First-principles data

* low-density a-InGaZnO4 model with ρ = 5.24 g·cm⁻³, hydroxyl's O at interstitial H (charge +1): r²SCAN with a full core hole (remark: such values missed their lab check; a learned potential made the glass; some sites aren't minima in HSE06; some sites include a lasting rearrangement of the glass) shift of the O K-edge absorption centroid relative to the same atom without the defect, mean over the 3 sites bonded to 3 Zn 0.95 eV
* amorphous In-Ga-Zn oxide (In:Ga:Zn = 1:3:6), O atom (of those within 4 Å) whose 1s level changes most at an O vacancy (charge +2): LAK with a full core hole on r²SCAN geometries (remark: such values missed their lab check; a learned potential made the glass; some sites aren't minima in HSE06; most sites include a lasting rearrangement of the glass) mean O K-edge XAS centroid shift for the 3 sites bonded to 1 Ga and 2 Zn, relative to the same atom in the defect-free structure 0.06 eV, mean O K-edge XAS centroid shift for the 6 sites bonded to 1 Ga and 3 Zn, relative to the same atom in the defect-free structure -0.23 eV, O K-edge NEXAFS centroid shift from the defect-free reference at the same atom, averaged over 4 sites with 1 In, 1 Ga and 1 Zn nearest neighbors -0.06 eV, O K-edge NEXAFS centroid shift from the defect-free reference at the same atom, averaged over 7 sites with 1 In, 1 Ga and 2 Zn nearest neighbors -0.07 eV, mean O K-edge XAS centroid shift for the 3 sites bonded to 1 In and 3 Zn, relative to the same atom in the defect-free structure 0.08 eV, shift of the O K-edge absorption centroid relative to the same atom without the defect, mean over the 3 sites bonded to 4 Zn -0.15 eV
* amorphous ternary oxide containing indium and zinc in a mole ratio of 5 to 1, O atom (of those within 4 Å) whose 1s level changes most at an O vacancy (charge 0): r²SCAN with half a core hole (remark: such values missed their lab check; a learned potential made the glass; most sites may ionize in a larger cell; some sites aren't minima in HSE06; some sites include a lasting rearrangement of the glass) mean O K-edge XAS centroid shift for the 8 sites bonded to 3 In and 1 Zn, relative to the same atom in the defect-free structure -0.12 eV, shift of the O K-edge absorption centroid relative to the same atom without the defect, mean over the 4 sites bonded to 4 In -0.44 eV